DFT results

1. (11-20) Ag2AuSr surface (R3m), 7.0 Å slab: MS0 (remark: doubtful) E_vac − EF 3.7 eV
2. (100) AgCu5Ni surface (I4mm), 6.6 Å slab: DFT (r2SCAN) (remark: doubtful) E_vac − EF 4.3 eV
3. (100) AlCa6Zn surface (I4/mmm), 13.2 Å slab: WC E_vac − EF 2.0 eV
4. NbTe4 (niobium tetratelluride) (P4/mcc), (100) surface, 6.5 Å slab: BEEF-vdW E_vac − EF 4.8 eV
5. (11-20) Bi2SbTe surface (R-3m), 6.9 Å slab: hybrid DFT (HSE06) E_vac − EF 4.5 eV
6. InPd8, slab model of the (110) surface, parent-cubic {100} orientation, thickness of about 12 Å, with replacement of the outermost palladium by nickel: DFT-PBEsol E_vac − EF 4.8 eV
7. Ta3Ag2, (110) film, about 7 Å thick, with Au for the outermost Ag: DFT (r2SCAN) E_vac − EF 4.7 eV
8. (001) Al4Ge2RhY2 surface (I4/mmm), 9.8 Å slab: DFT (LDA) E_vac − EF 3.0 eV
9. (11-20) AuGeLa surface (P-6m2), 8.8 Å slab: DFT (r2SCAN) E_vac − EF 3.6 eV
10. As2Ge2Sr, neutral missing strontium atom in a sheet, supercell of 35 atoms: mBEEF (remark: doubtful) E_vac − EF 5.2 eV
11. (010) AlIn2Ir2NiTi3 surface (Amm2), 12.6 Å slab: DFT (r2SCAN) E_vac − EF 4.4 eV
12. (11-20) H6MnNaRb2 surface (P-3m1), 5.9 Å slab: DFT-PBEsol E_vac − EF 1.7 eV
13. (001) Au2Ga5 surface (C2/c), 4.9 Å slab: DFT-PBEsol E_vac − EF 4.5 eV
14. PtS6V2 (C2/m), freestanding sheet, number of layers: 2: r2SCAN+D3(BJ) E_vac − EF 5.6 eV
15. Mg3Sr4, slab model of the (110) surface, thickness ~9 Å, Al replacing the outermost Mg atoms: DFT-PBEsol E_vac − EF 2.7 eV
16. (100) Pd2SnTi surface (I4/mmm), 4.3 Å slab: DFT-PBEsol E_vac − EF 4.4 eV